Simulation summary

crystal	symmetry	system	theory	result
Pb	#194	-	r2SCAN, harmonic	lowest zone-center optical phonon frequency from r2SCAN (imaginary modes shown as negative) 18 cm^-1; ω_max(Γ) (r2SCAN, no LO-TO splitting) 57 cm^-1; DFT (r2SCAN) frequency of the lowest-lying period-doubling lattice mode (imaginary taken as negative) 10 cm^-1; r2SCAN imaginary soft-mode frequency (most negative value, 0 if none) 0 cm^-1; ω_max (r2SCAN) 64 cm^-1; centre of gravity of the r²SCAN vibrational density of states 42 cm^-1
AgInS2	R-3m	(11-20) surface	r2SCAN meta-GGA	ionization potential (IP) 5.83 eV
CdGa₂₆P₂₆S	#160	-	r2SCANh	theoretical fundamental gap including spin–orbit effects 2.12 eV; ρ 4.18 g/cc; signed distance to the hull of all other phases (positive above) 18 meV/atom
Be3As2	Ia-3	-	r2SCAN meta-GGA	ρ 3.95 g/cc; signed distance to the hull of all other phases (positive above) 41 meV/atom; cohesion energy 3.57 eV per atom
ordered MgSe₀.₇₅S₀.₂₅ (112̄0)	#160	-	r2SCAN+rVV10	E_surf 0.89 J m-2
C49-TiSi₂	-	spin-orbit: if heavy	r2SCAN meta-GGA	electron-phonon resistivity at 300 K along the direction of highest conductivity 13.06 μΩ cm; resistivity anisotropy ρ_max/ρ_min 2.85; Ziman resistivity ρe-ph at T = 77 K (r²SCAN plus SOC correction, if any) 1.02 μΩ cm; temperature coefficient of the phonon-limited resistivity at 300 K (r2SCAN, with any spin-orbit correction) 0.438 % per K; τ_Drude (300 K, r2SCAN, SOC-corrected where applicable) 26.1 fs; plasma energy ħω_p calculated with r2SCAN, including any SOC shift 3.32 eV
Sr3WO6	R-3c	-	r2SCAN meta-GGA	average volume per atom 15.5 Å^3/atom
Y₂Os₃Cu	#166	-	r2SCAN, with independent particles	imaginary refractive index k of the film at 193 nm 2.07; film refractive index at 193 nm 1.53; layer thickness d (OD = 3, λ = 193 nm) 52 nm